Computed values

At the RPBE on r2SCAN geometries level, vacancy-assisted Ga migration in Al3 Ru2 (I4/mmm, #139) (at an Al lattice site with a paired Al vacancy, rich limits bounded by the pure elements or by spontaneously forming vacancies, no competing compounds included) (remark: the same calculation in r2SCAN missed its lab check; an upper bound; diffusion in real samples may be far faster) shows an activation energy of diffusion with equilibrium vacancies, Ru-rich of 2.53 eV and an activation energy of diffusion with equilibrium vacancies, Al-rich of 3.65 eV.
At the PBEsol on r2SCAN geometries level, vacancy-assisted Pd migration in hafnium nitride (HfN) (Fm-3m, #225) (at a N lattice site with a paired N vacancy, rich limits bounded by the pure elements or by spontaneously forming vacancies, no competing compounds included) (remark: the same calculation in r2SCAN missed its lab check; diffusion in real samples may be far faster) shows an activation energy of diffusion with equilibrium vacancies, Hf-rich of 3.35 eV and an activation energy of diffusion with equilibrium vacancies, N-rich of 5.24 eV.
According to r2SCAN, vacancy-assisted Ta migration in Al1 Mo3 (Pm-3n, #223) (at a Mo lattice site with a paired Mo vacancy, rich limits bounded by the pure elements or by spontaneously forming vacancies, no competing compounds included) (remark: this method missed its lab check; an upper bound; diffusion in real samples may be far faster) has an activation energy of diffusion with equilibrium vacancies, Mo-rich of 6.91 eV and an activation energy of diffusion with equilibrium vacancies, Al-rich of 6.57 eV.
According to optB86b-vdW on r2SCAN geometries, vacancy-assisted Cu migration in Al1 Sc1 (Pm-3m, #221) (at an Al lattice site with a paired Al vacancy, rich limits bounded by the pure elements or by spontaneously forming vacancies, no competing compounds included) (remark: the same calculation in r2SCAN missed its lab check; the whole cell distorts, so it may depend on the cell's size; diffusion in real samples may be far faster) has an activation energy of diffusion with equilibrium vacancies, Sc-rich of 3.06 eV and an activation energy of diffusion with equilibrium vacancies, Al-rich of 4.01 eV.
At the optB86b-vdW on r2SCAN geometries level, Pt migration by the vacancy mechanism in Nb4N3 (I4/mmm) (on Nb's site, paired with a vacancy of Nb, rich limits set by the pure elements or spontaneous vacancies, ignoring other compounds) (remark: the same calculation in r2SCAN missed its lab check; diffusion in real samples may be far faster) shows an activation energy of diffusion with equilibrium vacancies, Nb-rich of 4.96 eV and an activation energy of diffusion with equilibrium vacancies, N-rich of 2.95 eV.
According to r2SCAN, Pd migration by the vacancy mechanism in MoN (Pnma) (on Mo's site, paired with a vacancy of Mo, axes b < c < a, rich limits set by the pure elements or spontaneous vacancies, ignoring other compounds) (remark: this method missed its lab check; the perfect host can distort, which makes this less sure; a structure wasn't relaxed in its final electronic state; diffusion in real samples may be far faster) has an activation energy of diffusion with equilibrium vacancies, Mo-rich of 3.23 eV and an activation energy of diffusion with equilibrium vacancies, N-rich of 2.20 eV.
According to r2SCAN, Nb migration by the vacancy mechanism in RuSi (Pm-3m) (on Ru's site, paired with a vacancy of Ru, rich limits set by the pure elements or spontaneous vacancies, ignoring other compounds) (remark: this method missed its lab check; may not be converged with the cell's size; an upper bound; diffusion in real samples may be far faster) has an activation energy of diffusion with equilibrium vacancies, Ru-rich of 4.38 eV and an activation energy of diffusion with equilibrium vacancies, Si-rich of 4.11 eV.
At the r2SCAN level, Na migration by the vacancy mechanism in MoP (P-6m2) (on Mo's site, paired with a vacancy of Mo, rich limits set by the pure elements or spontaneous vacancies, ignoring other compounds) (remark: this method missed its lab check; a structure wasn't relaxed in its final electronic state; diffusion in real samples may be far faster) shows an activation energy of diffusion with equilibrium vacancies, Mo-rich of 6.02 eV and an activation energy of diffusion with equilibrium vacancies, P-rich of 4.61 eV.
At the r2SCAN level, vacancy-assisted Ga migration in Al1 Os1 (Pm-3m, #221) (at an Os lattice site with a paired Os vacancy, rich limits bounded by the pure elements or by spontaneously forming vacancies, no competing compounds included) (remark: this method missed its lab check; an upper bound; diffusion in real samples may be far faster) shows an activation energy of diffusion with equilibrium vacancies, Os-rich of 4.27 eV and an activation energy of diffusion with equilibrium vacancies, Al-rich of 3.39 eV.
According to r2SCAN, Rh migration by the vacancy mechanism in Ti5Si3 (P63/mcm) (on Ti's site, paired with a vacancy of Ti, rich limits set by the pure elements or spontaneous vacancies, ignoring other compounds) (remark: this method missed its lab check; diffusion in real samples may be far faster) has an activation energy of diffusion with equilibrium vacancies, Ti-rich of 5.44 eV and an activation energy of diffusion with equilibrium vacancies, Si-rich of 4.14 eV.
According to RPBE on r2SCAN geometries, Cr migration by the vacancy mechanism in ZrSi2 (Cmcm) (on Zr's site, paired with a vacancy of Zr, axes c < a < b, rich limits set by the pure elements or spontaneous vacancies, ignoring other compounds) (remark: the same calculation in r2SCAN missed its lab check; may not be converged with the cell's size; an upper bound; diffusion in real samples may be far faster) has an activation energy of diffusion with equilibrium vacancies, Zr-rich of 6.79 eV and an activation energy of diffusion with equilibrium vacancies, Si-rich of 5.13 eV.
At the RPBE on r2SCAN geometries level, vacancy-assisted Al migration in rhodium silicide (RhSi) (Pnma, #62) (Si-substitutional, in a pair with V_Si, axes chosen so that c > a > b, rich limits at Δμi = 0 or zero vacancy formation energy, whichever is reached first, without other compounds) (remark: the same calculation in r2SCAN missed its lab check; diffusion in real samples may be far faster) shows an activation energy of diffusion with equilibrium vacancies, Rh-rich of 2.00 eV and an activation energy of diffusion with equilibrium vacancies, Si-rich of 3.58 eV.